Simulation summary

- clean Pt(111), reaction [C4H9O3P]H* + HfCl4 → [C4H9O3P]HfCl3* + HCl at a full inhibitor layer of butylphosphonic acid (bound by BuPO3H2 → PC4H10O3* + ½ H2; 4.8 per nm²), cell footprint 1.67 nm², gas pressure set to 10 Pa: transition-state theory on r2SCAN+rVV10 (remark: not checked against measurements; from a constrained structure, not a true saddle; with estimated vibrations) Arrhenius E_a of the reaction from the adsorbed state at 250 °C 0.74 eV, log10 of the first-order pre-exponential factor for reaction of the adsorbed species in s⁻¹ at 250 °C 13.1, decadic logarithm of the rate coefficient in s⁻¹ for reaction out of the adsorbed state at 250 °C 6.0, log10 of the reactive sticking coefficient at 250 °C -2.4
- Ir(111) (clean) vs. a-SiO2 (4.1 OH nm⁻²), initial uptake of bis(cyclopentadienyl)ruthenium with no inhibitor, precursor gas at 10 Pa: transition-state theory on r2SCAN+rVV10 (no better than guessing on published processes) (remark: this method missed its lab check on sticking probabilities; first steps on ideal surfaces, not a film's selectivity; one patch of a glass that a learned potential made; the slab has a lower form; this approach missed its lab check on selectivity; uptake on Ir(111) may be too high) log10 of the uptake rate ratio of Ir(111) to SiO2 at 150 °C 18.2, log10 of the uptake rate ratio of Ir(111) to SiO2 at 250 °C 14.6, log10 of the uptake rate ratio of Ir(111) to SiO2 at 350 °C 12.2
- bare W(110), reaction Hf(MeCp)2Me2 → C14H19Hf* + H* (by C-H scission; Hf(MeCp)2Me2 = dimethylbis(methylcyclopentadienyl)hafnium) at a full inhibitor layer of bis(dimethylamino)dimethylsilane (bound by SiMe2(NMe2)2 → SiC4H12N* + C2H6N*; 1.3 per nm²), less one molecule per cell,, 1.48 nm² cell, gas at 10 Pa: transition-state theory on optB88-vdW//r2SCAN+rVV10 (remark: not checked against measurements; a higher saddle may lie on the way; with estimated vibrations) log10 of the net rate per site in s⁻¹ at 150 °C, ignoring competing reactions 4.1, log10 of the net rate per site in s⁻¹ at 250 °C, ignoring competing reactions 4.1, log10 of the net rate per site in s⁻¹ at 350 °C, ignoring competing reactions 4.0
- amorphous SiO2 with 4.1 OH/nm², tetrakis(dimethylamido)molybdenum adsorbed on a full inhibitor layer of bis(dimethylamino)dimethylsilane (bound by SiMe2(NMe2)2 + H* → SiC4H12N* + C2H7N; 2.1 per nm²), less one molecule per cell,, surface cell area 1.45 nm²: transition-state theory on optB88-vdW//r2SCAN+rVV10 (remark: not checked against measurements; one patch of a glass that a learned potential made; the reference layer relaxed to a lower form; the slab has a lower form; with estimated vibrations) log10 of the rate coefficient for molecular desorption in s⁻¹ at 150 °C 8.0, log10 of the rate coefficient for molecular desorption in s⁻¹ at 250 °C 10.0, log10 of the rate coefficient for molecular desorption in s⁻¹ at 350 °C 11.4
- clean Ru(0001), reaction HfCp2Me2 → C12H15Hf* + H* (by C-H scission; HfCp2Me2 = bis(cyclopentadienyl)dimethylhafnium) at a full inhibitor layer of acetic acid (bound by AcOH → C2H3O2* + ½ H2; 7.6 per nm²), less one molecule per cell,, cell footprint 1.57 nm², gas pressure set to 10 Pa: transition-state theory on rev-vdW-DF2//r2SCAN+rVV10 (remark: not checked against measurements; a higher saddle may lie on the way; from a constrained structure, not a true saddle; the inhibitors move aside, over an unknown barrier; with estimated vibrations) decadic logarithm of the rate coefficient in s⁻¹ for reaction out of the adsorbed state at 250 °C -16.4
- hydroxylated wurtzite ZnO(0001), with 5.6 bridging OH per nm², reaction C6H6N* + H* → aniline at a full inhibitor layer of aniline (bound by aniline + OH* → C6H6N* + H2O; 4.9 per nm²), 1.44 nm² cell: transition-state theory on HSE06-D3(BJ)//r2SCAN+rVV10 (remark: r2SCAN+rVV10 missed its lab check on layers' densities and losses; the initial surface has a lower form; the polar slab has an unscreened field) activation energy of the forward reaction from the local Arrhenius slope at 250 °C 1.86 eV, 250 °C rate constant in the forward direction, as log10(k/s⁻¹) -4.9
- pristine (100) surface of TiN, Mo(CO)6 adsorbed on a full inhibitor layer of (dimethylamino)dimethyl(octyl)silane (bound by SiMe2(nOct)(NMe2) → SiC12H28N* + ½ H2; 1.1 per nm²), cell footprint 1.78 nm², gas pressure set to 10 Pa: transition-state theory on rev-vdW-DF2//r2SCAN+rVV10 (remark: not checked against measurements; with estimated vibrations) log10 θ_eq of the intact molecule at 250 °C, neglecting reactions -7.8
- amorphous HfO2 with 6.7 OH/nm², reaction [C4H7O2]* + Hf(NMe2)4 → NMe2* + [C4H7O2]Hf(NMe2)3* (Hf(NMe2)4 = tetrakis(dimethylamido)hafnium) at a full inhibitor layer of butanoic acid (bound by nPrCOOH + OH* → C4H7O2* + H2O; 5.0 per nm²), less one molecule per cell,, surface cell area 1.19 nm²: r2SCAN+rVV10 (remark: not checked against measurements; a higher saddle may lie on the way; from a constrained structure, not a true saddle; one patch of a glass that a learned potential made) transition-state energy relative to the separated reactants 2.20 eV, activation barrier relative to the adsorbed state 3.06 eV
- clean Cu(111), reaction [C4H7O2]* + Ru(tmm)(CO)3 → [C4H7O2]Ru(tmm)(CO)2* + CO (Ru(tmm)(CO)3 = tricarbonyl(trimethylenemethane)ruthenium) at a full inhibitor layer of butanoic acid (bound by nPrCOOH → C4H7O2* + ½ H2; 6.1 per nm²), less one molecule per cell,, surface cell area 1.48 nm²: r2SCAN+rVV10 (remark: an unconfirmed saddle) reacting Ru-O distance at the transition state 2.79 Å, reacting Ru-C distance at the transition state 2.74 Å
- clean distorted cubic-phase TaN(100), reaction MoCl5 → MoCl4* + Cl*, surface cell area 1.54 nm²: RPBE//r2SCAN+rVV10 (remark: r2SCAN+rVV10 missed its lab check on barriers; from a constrained structure, not a true saddle; includes a rearrangement of the surface; its electronic state is in doubt; the ideal slab's distortion is peculiar to this cell) activation barrier relative to the adsorbed state 1.04 eV
- amorphous Si3N4, surface groups: 4.3 NH2/nm² + 4.3 NH/nm², reaction N-H* + Ru(EtCp)2 → N-Ru(EtCp)* + EtCpH (Ru(EtCp)2 = bis(ethylcyclopentadienyl)ruthenium) at a full inhibitor layer of octylphosphonic acid (bound by OctPO3H2 + NH2* → PC8H18O3* + NH3; 4.3 per nm²), cell footprint 1.16 nm², gas pressure set to 10 Pa: transition-state theory on rev-vdW-DF2//r2SCAN+rVV10 (remark: not checked against measurements; from a constrained structure, not a true saddle; its edge-sharing tetrahedra may be unusually reactive; one patch of a glass that a learned potential made; other bonds change too; the final products' energy is unknown; the slab has a lower form; with estimated vibrations) log10 of the net rate per site in s⁻¹ at 150 °C, ignoring competing reactions -96.3, log10 of the net rate per site in s⁻¹ at 250 °C, ignoring competing reactions -78.2, log10 of the net rate per site in s⁻¹ at 350 °C, ignoring competing reactions -65.8
- clean Mo(110), (tert-butylimido)tris(dimethylamido)tantalum adsorbed on a full inhibitor layer of butanethiol (bound by BuSH → C4H9S* + ½ H2; 5.9 per nm²), less one molecule per cell,, cell footprint 1.54 nm², gas pressure set to 10 Pa: transition-state theory on r2SCAN+rVV10 (remark: not checked against measurements; its electronic state is in doubt; with estimated vibrations) log10 θ_eq of the intact molecule at 250 °C, neglecting reactions -10.4
- m-ZrO2(-111) hydroxylated with 4.5 bridging OH nm⁻², reaction O-H* + Ru(EtCp)(dmpd) → O-Ru(EtCp)* + Hdmpd (Ru(EtCp)(dmpd) = (2,4-dimethylpentadienyl)(ethylcyclopentadienyl)ruthenium), cell footprint 1.33 nm², gas pressure set to 10 Pa: transition-state theory on rev-vdW-DF2//r2SCAN+rVV10 (remark: not checked against measurements) Arrhenius activation energy of the gaseous product's desorption step, 250 °C 0.65 eV, log10[k_des(product) (s⁻¹)] at 250 °C 12.7
- Cu(111) versus a-Al2O3, both bare, initial uptake of tetrakis(tert-butoxo)hafnium with no inhibitor, precursor gas at 10 Pa: transition-state theory on optB88-vdW//r2SCAN+rVV10 (no better than guessing on published processes) (remark: r2SCAN+rVV10 missed its lab check on sticking probabilities; first steps on ideal surfaces, not a film's selectivity; one patch of a glass that a learned potential made; this approach missed its lab check on selectivity; uptake on bare Al2O3 may be too high) log10 of the adsorption rate ratio Cu(111)/bare Al2O3 at 150 °C -0.5
- amorphous WO3 with 4.1 OH per nm² (a model of tungsten's native oxide), carrying the product of O-H* + Mo(NtBu)2(NMe2)2 → O-Mo(NtBu)2(NMe2)* + HNMe2, reaction Mo(NtBu)2(NMe2)* + H2 → MoH(NtBu)2* + HNMe2, cell footprint 1.46 nm², gas pressure set to 10 Pa: transition-state theory on optB88-vdW//r2SCAN+rVV10 (remark: not checked against measurements; one patch of a glass that a learned potential made; the precursor's own reaction is doubtful) log10 of the net rate per site in s⁻¹ at 150 °C, ignoring competing reactions -13.2, log10 of the net rate per site in s⁻¹ at 250 °C, ignoring competing reactions -10.1, log10 of the net rate per site in s⁻¹ at 350 °C, ignoring competing reactions -8.1, log10 of the net rate per site in s⁻¹ at 450 °C, ignoring competing reactions -6.6
- amorphous Ta2O5 with 4.7 OH per nm², carrying the product of O-H* + Ru(acac)2(CO)2 → O-Ru(acac)(CO)2* + Hacac, H2 adsorbed, surface cell area 1.27 nm²: transition-state theory on rev-vdW-DF2//r2SCAN+rVV10 (remark: not checked against measurements; one patch of a glass that a learned potential made; the precursor's own reaction is doubtful; the reference surface relaxed to a lower form; the slab has a lower form) log10 of the rate coefficient for molecular desorption in s⁻¹ at 150 °C 12.5, log10 of the rate coefficient for molecular desorption in s⁻¹ at 250 °C 12.5, log10 of the rate coefficient for molecular desorption in s⁻¹ at 350 °C 12.5, log10 of the rate coefficient for molecular desorption in s⁻¹ at 450 °C 12.4
- Ge(100)-(2×1) with H-Ge-Ge-H surface dimers (one H per dimer atom), reaction Ge-H* + MoCl5 → Ge-MoCl4* + HCl, cell footprint 1.28 nm², gas pressure set to 10 Pa: transition-state theory on rev-vdW-DF2//r2SCAN+rVV10 (remark: this method missed its lab check on sticking probabilities; an electron probably moves on adsorption) Arrhenius E_a of the reaction from the adsorbed state at 250 °C 0.48 eV, decadic logarithm of the rate coefficient in s⁻¹ for reaction out of the adsorbed state at 250 °C 8.6
- amorphous InGaZnO4 with 6.9 OH/nm², reaction O-H* + Hf(NEtMe)4 → O-Hf(NEtMe)3* + HNEtMe (Hf(NEtMe)4 = tetrakis(ethylmethylamido)hafnium), surface cell area 2.33 nm²: HSE06-D3(BJ)//r2SCAN+rVV10 (remark: not checked against measurements; one patch of a glass that a learned potential made; the slab has a lower form) overall reaction energy, separated reactants to separated products (annealed surface) -2.87 eV
- pristine (110) surface of RuO2, reaction Hf(NMe2)4 → C8H23HfN4* + H* (by C-H scission; Hf(NMe2)4 = tetrakis(dimethylamido)hafnium), cell footprint 1.18 nm², gas pressure set to 10 Pa: transition-state theory on rev-vdW-DF2//r2SCAN+rVV10 (remark: this method missed its lab check on sticking probabilities; its electronic state is in doubt; r2SCAN+rVV10's magnetism here may be an artefact; with estimated vibrations) decadic logarithm of the rate coefficient in s⁻¹ for reaction out of the adsorbed state at 250 °C 12.5
- amorphous Al2O3 with 7.2 OH per nm², carrying the product of Ru(chd)(CO)3 → Ru(chd)(CO)2* + CO, reaction Ru(chd)(CO)2* + H2 → Ru(chd)(CO)2(H2) (which leaves the surface), 1.11 nm² cell, gas at 10 Pa: transition-state theory on r2SCAN+rVV10 (remark: not checked against measurements; one patch of a glass that a learned potential made; the slab has a lower form) Arrhenius activation energy of the gaseous product's desorption step, 250 °C 0.70 eV, log10 of the attempt frequency for desorption of the volatile product in s⁻¹ at 250 °C 17.4, log10[k_des(product) (s⁻¹)] at 250 °C 10.7
- Si(100)-(2×1), with one NH2 and one H on each dimer, and every NH2 on the same side of the row, reaction Si-H* + MoCl5 → Si-Cl* + MoHCl4 at a full inhibitor layer of butanethiol (bound by BuSH + NH2* → C4H9S* + NH3; 3.4 per nm²), 1.18 nm² cell: rev-vdW-DF2//r2SCAN+rVV10 (remark: not checked against measurements) energy of the adsorbed products relative to the separated reactants -0.49 eV, reaction energy from the separated reactants to the separated products 0.41 eV
- Ru(cymene)(chd)-dosed a-TiO2, 4.1 OH/nm², i.e. O-H* + Ru(cymene)(chd) → O-Ru(cymene)(chd·H)*, reaction Ru(cymene)(chd·H)* + H2 → Ru(chd·H)(H2)* + cymene (with the co-reactant's H-H bond parted), cell footprint 1.46 nm², gas pressure set to 10 Pa: transition-state theory on optB88-vdW//r2SCAN+rVV10 (remark: not checked against measurements; a lower path may exist; an approximate top, which may be no true saddle; one patch of a glass that a learned potential made; with estimated vibrations) decadic logarithm of the rate coefficient in s⁻¹ for reaction out of the adsorbed state at 250 °C -4.0
- OH-covered wurtzite CoO(0001) (5.7 bridging OH/nm²) as a model for the native oxide on Co, reaction Ru(tmm)(CO)3 → Ru(tmm)(CO)2* + CO (Ru(tmm)(CO)3 = tricarbonyl(trimethylenemethane)ruthenium) at a full inhibitor layer of (dimethylamino)trimethylsilane (bound by SiMe3(NMe2) + H* → SiC3H9* + C2H7N; 2.8 per nm²), less one molecule per cell,, cell footprint 1.40 nm², gas pressure set to 10 Pa: transition-state theory on HSE06-D3(BJ)//r2SCAN+rVV10 (remark: not checked against measurements; with estimated vibrations) decadic logarithm of the rate coefficient in s⁻¹ for reaction out of the adsorbed state at 250 °C -5.2
- dimerized (100) face of Si0.5Ge0.5 (2×1 reconstruction, every dimer atom singly H-terminated), reaction Ge-H* + Si3H8 → Ge-SiH(SiH3)2* + H2, surface cell area 1.22 nm²: rev-vdW-DF2//r2SCAN+rVV10 (remark: r2SCAN+rVV10 missed its lab check on barriers; one random arrangement of the alloy) activation barrier relative to the adsorbed state 1.64 eV, transition-state energy relative to the separated reactants 1.19 eV
- amorphous MoO3 with 4.1 OH per nm² (a model of molybdenum's native oxide), MoO2Cl2 adsorbed on a full inhibitor layer of bis(dimethylamino)dimethylsilane (bound by SiMe2(NMe2)2 + H* → SiC4H12N* + C2H7N; 2.0 per nm²), less one molecule per cell,, 1.46 nm² cell: transition-state theory on rev-vdW-DF2//r2SCAN+rVV10 (remark: not checked against measurements; one patch of a glass that a learned potential made; with estimated vibrations) log10 of the rate coefficient for molecular desorption in s⁻¹ at 250 °C 12.3
- hydroxylated hexagonal La2O3(0001) slab with a surface OH concentration of 10.0 nm⁻², reaction [C6H6N]* + MoCl5 → Cl* + [C6H6N]MoCl4 at a full inhibitor layer of aniline (bound by aniline + OH* → C6H6N* + H2O; 3.3 per nm²), cell footprint 1.20 nm², gas pressure set to 10 Pa: transition-state theory on HSE06-D3(BJ)//r2SCAN+rVV10 (remark: not checked against measurements; from a constrained structure, not a true saddle; the constraint may raise the top; the slab has a lower form; the surface has many forms, and lower ones may exist; with estimated vibrations) log10 of the reactive sticking coefficient at 400 °C -0.8